Simulation summary

Task: estimate the RPBE//rev-vdW-DF2 result for the conversion of adsorbed Al(C2H5)3 and adsorbed RuCl4 into adsorbed Al(C2H5)3Cl and adsorbed RuCl3 on Al/Ru-terminated RuAl(110) (remark: this method puts whole depositions too far uphill; a bond is so stretched that an adsorbate may be little more than its pieces).
Answer: reaction energy (each species adsorbed separately) 1.02 eV

Task: estimate the r2SCAN+rVV10 result for a gain peak (mostly the O-H stretch of hydrogen-bonded OH bonded to two Al and Ru; the lower in wavenumber of 2 such) in the infrared difference spectrum (after less before, reacting groups only, field normal to the surface, 20 cm-1 line width) of the step O-H* + RuCp2 → O-Ru(C5H5)* + CpH on hydroxylated α-Al2O3(0001) with a bridging OH density of 15.3 nm⁻² (A_cell = 1.4 nm²) (remark: not checked against measurements; the product may have lower forms).
Answer: infrared intensity gained (per cell, as that of one line of the same height) 9.7 km/mol

Task: estimate the DD-RSH-CAM result for interstitial Zn in rhombohedral barium metatitanate (remark: a lower state may be missing; a further charge may be stable; this method missed its lab check).
Answer: highest stable charge 2 e and lowest stable charge 0.00 e

Q: What does harmonic transition-state theory on r2SCAN+rVV10//rev-vdW-DF2 give for splitting of chemisorbed HN(CH3)2 into adsorbed N(CH3)2 and a hydrogen adatom on Al-terminated Ni2Al3(10-11) (remark: the same calculation in rev-vdW-DF2 missed its lab check on barriers)?
A: The log10 of the forward rate constant in s⁻¹ (200 °C) is 6.0, the log10 of the forward rate constant in s⁻¹ (300 °C) is 7.3, the log10 of the forward rate constant in s⁻¹ (400 °C) is 8.2, the log10 of the backward rate constant in s⁻¹ (300 °C, per site at unit coverages) is 0.5 and the log10 of the reaction probability per collision from the gas (300 °C) is 0.0.

Q: What does RPBE//r2SCAN+rVV10 give for the reaction O-H* + MgCp2 → O-Mg(C5H5)* + CpH (first ligand exchange) on hydroxylated m-HfO2(-111) with 2.3 terminal and 2.3 bridging OH per nm² (lateral cell size 1.31 nm²) (remark: not checked against measurements; other bonds change too)?
A: The reaction energy (from the separated reactants to the separated products) is -0.52 eV, the reaction energy (from the separated reactants to the adsorbed products, before desorption) is -0.05 eV and the desorption energy of the gaseous product is -0.47 eV.

Task: estimate the rev-vdW-DF2 result for H2(ad) → 2 H(ad) on the Me-amd-precovered Ru(0001) surface, 3.1 Me-amd per nm² (1.59 nm² cell, Me-amd: N,N'-dimethylacetamidinate) (remark: this method missed its lab check on clean surfaces' barriers; no saddle was found on the path; the clean surface's cell may differ in width).
Answer: energy of the proposed path's top less that on the clean surface, both relative to the gas 0.19 eV

Q: What does harmonic transition-state theory on RPBE//rev-vdW-DF2 give for NH3* → NH2* + H* on Cp-precovered Ir(111) (1.9 Cp/nm²) (lateral cell area: 1.61 nm²) (remark: the layer rearranges into a lower form than its reference; the layer has a lower arrangement that the search missed)?
A: The log10 of the backward rate constant in s⁻¹ (300 °C, per site at unit coverages) is 6.8.

Task: estimate the HSE06 on r2SCAN+rVV10 geometries result for ZrO2 + 6.25 at.% Eu (cation basis), orthorhombic Pbca, antipolar, with 1.56% of O sites empty to balance the dopant charge (cell and ions relaxed to zero stress, single Zr30Eu2O63 SQS cell) (remark: not checked against measurements).
Answer: energy relative to the polar Pca21 phase -0.2 meV per formula unit

Task: estimate the ωB97M-V//ωB97X-D3(BJ) result for the reactant-side complex (gas-phase protolysis, Ti(OH)3F + H2O → Ti(OH)4 + HF) (spin multiplicity 1) (remark: not checked against measurements).
Answer: enthalpy at 298 K relative to the separated reactants -36.4 kJ/mol

Task: estimate the r2SCAN+rVV10 result for a single Al adatom on Ta(100) (remark: this method missed its lab check on barriers).
Answer: hopping diffusion barrier in the easiest direction 1.439 eV and barrier for exchange with a surface atom 1.921 eV

Q: What does B2GP-PLYP-D3(BJ)//ωB97X-D3(BJ) give for the gas-phase dissociative electron attachment e⁻ + SeMePh → SeMe⁻ + Ph (remark: not checked against measurements)?
A: The thermochemical threshold energy at 0 K is 1.53 eV.

Q: What does one-shot HSE06 on r2SCAN+rVV10 orbitals and geometries give for a Pca2_1 ZrO2 (001) slab in vacuum (6 cation layers) (P ∥ c, 1×2 supercell of area 53 Å², 2 OH⁻/H⁺ adsorbate pairs on the +/− polar faces, 2 Dy on Zr sites plus 1 V_O, dopants in the first cation layer at the − face) (remark: the same calculation in r2SCAN+rVV10 missed its lab check; the doped film is only metastable with the dopants in the middle; includes a rearrangement of a face with the dopants in the middle)?
A: The segregation energy from the film's middle (negative if favorable) is -0.189 eV per Dy.

Q: What does PBEsol on rescaled r2SCAN geometries give for an unsupported (0001) film with a thickness of 2.94 nm, made of Ta2N (tantalum heminitride) (space group P-3m1, no. 164) ([1-100] transport at 300 K, 18 atomic layers, two Ta-terminated surfaces with an as-cut outer Ta–N interlayer distance of 1.26 Å) (remark: not checked against measurements)?
A: The ballistic conductance per width (Fermi level shifted by -0.2 eV) is 23.5 G₀/nm, the ballistic conductance per width (Fermi level shifted by -0.1 eV) is 21.0 G₀/nm, the ballistic conductance per width (Fermi level shifted by +0.1 eV) is 21.6 G₀/nm and the ballistic conductance per width (Fermi level shifted by +0.2 eV) is 22.1 G₀/nm.

Q: What does DFT (r2SCAN) give for an O vacancy (charge 0) in amorphous In2O3 (remark: not checked against measurements; a learned potential made the glass; with the core hole its sign may differ; most sites may ionize in a larger cell; some sites aren't minima in HSE06; some sites include a lasting rearrangement of the glass)?
A: The initial-state O 1s binding-energy shift (averaged over the O within 4 Å of the defect, relative to the same atoms without it, mean over 21 sites) is 0.06 eV, the initial-state O 1s binding-energy shift (averaged over the O within 4 Å of the defect, relative to the same atoms without it, lowest of 21 sites) is -0.07 eV, the initial-state O 1s binding-energy shift (averaged over the O within 4 Å of the defect, relative to the same atoms without it, highest of 21 sites) is 0.24 eV and the scatter (1σ) of the initial-state O 1s binding-energy shift (among 21 sites, each averaged over the O within 4 Å of the defect, relative to the same atoms without it) is 0.08 eV.

Task: estimate the PBE0-D3(BJ)/SMD//B3LYP-D4 result for the aqueous oxidation of the Si-Ge bond of SiH2-Ge on an edge of a ten-atom cage cut from silicon and capped with H, as on a (100) face, with Si elsewhere (a cluster model of SiGe) by H2O2 (extra explicit H2O: 3, etchant: 1 mol/L, reaction type: multistep oxidation) (remark: this method missed its lab check; in ωB97M-V/SMD it lies below a neighboring minimum, so is no barrier from that side).
Answer: Gibbs energy of the first transition state relative to the separated reactants (Si-O forms and 2 H transfers, 25 °C) 88.9 kJ/mol

Task: estimate the DD-PBE0 on HSE06 geometries result for As at the Ga position in zincblende gallium monophosphide (charge -1, spin 1/2, about C3v symmetry, nucleus: Ga with 4 P at 2.35 to 2.36 Å, 6.97 Å from the atom with the most spin, mean of 3 alike) (remark: a mean over unlike nuclei or directions).
Answer: net spin on the atom (in its Voronoi cell) 0.006 electrons

Task: estimate the PBE0-D3(BJ) on r2SCAN+rVV10 geometries result for the reaction Si-N + HCl → Si-Cl + H-N of one molecule with one Si-N bond in Si52N56H16 model of Si-rich a-SiN:H with 13% hydrogen content (at one 1.76 Å bond picked for a low product, with the attacked Si bonded to 1 H, 2 N and 1 Si, and the leaving N to 3 Si at angles of 119° and 125° to the bond) (remark: the same calculation in r2SCAN+rVV10 missed its lab check on reaction energies; the glass is a bond-switching model).
Answer: reaction energy (from the free gas and the empty glass, negative if favourable) -1.14 eV

Q: What does r2SCAN on HSE06 geometries give for Al on Ge's site next to a vacancy of O in rutile GeO2 (space group P42/mnm) (charge 0, spin 1/2, about C2v symmetry, nucleus: Al with 5 O at 1.77 to 1.86 Å, part of the defect, 3.72 Å from the atom with the most spin) (remark: this charge is never the stable one)?
A: The quadrupole coupling eQVzz/h of ²⁷Al is 5.49 MHz and the net spin on the atom (in its Voronoi cell) is 0.030 electrons.

Q: What does hybrid DFT (HSE06) give for Nb at the Zr position adjacent to interstitial F in monoclinic zirconium(IV) oxide (space group P2_1/c, no. 14) (charge +1, spin 1/2, about C1 symmetry, nucleus: Nb with 7 O at 1.91 to 2.33 Å, part of the defect, 3.91 Å from the atom with the most spin) (remark: transition-metal guests' couplings missed their lab check; a lower, rearranged state exists)?
A: The principal ⁹³Nb hyperfine value (smallest in size) is 0.48 MHz, the principal ⁹³Nb hyperfine value (middle in size) is 0.56 MHz, the principal ⁹³Nb hyperfine value (largest in size) is 1.50 MHz and the core-polarization part of the isotropic ⁹³Nb hyperfine coupling is 0.01 MHz.

Q: What does LAK on r2SCAN geometries give for GaAs (F-43m) with Zr on 6.25% of the Ga sites (1.4×10²¹ cm⁻³) (periodic array of neutral dopants, at the undoped r2SCAN lattice, no spin-orbit coupling) (remark: not checked against measurements)?
A: The energy of the conduction valley at L relative to the band edge (undoped host) is 0.276 eV and the change on doping in the energy of the conduction valley at L relative to the band edge is -0.087 eV.

Task: estimate the DFT (PBEsol) result for perovskite CaTiO3:Mg,Nb (1 Mg_Ti + 2 Nb_Ti per 8 f.u.) (most stable arrangement identified, P1 cell fully relaxed at 0 GPa) (remark: not checked against measurements).
Answer: lowest zone-center optical phonon (40-atom cell, no LO-TO splitting) 64 cm-1 and highest zone-center optical phonon (40-atom cell, no LO-TO splitting) 806 cm-1

Q: What does r2SCAN+rVV10 on rescaled rev-vdW-DF2 geometries give for one Ir-for-Si substitution 4.2 Å deep in TaSi2(10-12) with Si termination (remark: the same calculation in rev-vdW-DF2 missed its lab check on pure metals)?
A: The substitution energy (Ir taken from solid Ir, Si returned to solid Si) is 1.34 eV.

Q: What does HSE06 on r2SCAN geometries give for an In atom (bonded to 5 O; 3.52 Å from the defect) at an O vacancy holding one H (charge -1; as H on metal; the missing O was bonded to 3 In and 1 Zn; nearest metals Zn at 1.7 Å, In at 1.9 Å, In at 2.0 Å, In at 2.4 Å and Ga at 3.7 Å) in amorphous oxide with a metal composition of In:Ga:Zn = 2:1:1 (remark: such values missed their lab check, which had only other elements; a learned potential made the glass; it may ionize in a larger cell; metals trap two of the electrons, and in HSE06 such forms are almost never as stable as charge +1; the sign means little, as η is near 1)?
A: The quadrupole coupling C_Q of ¹¹⁵In is -143 MHz.

Task: estimate the optB86b-vdW on r2SCAN geometries result for Sn_i diffusion in RhSi (rhodium monosilicide) (space group Pnma, no. 62) (cell setting with b < a < c) (remark: not checked against measurements).
Answer: migration barrier (along [010]) 2.36 eV, migration barrier (within the (100) plane) 2.47 eV, migration barrier (in all three dimensions) 2.55 eV and solution energy at the highest saddle (against bulk Sn) 5.66 eV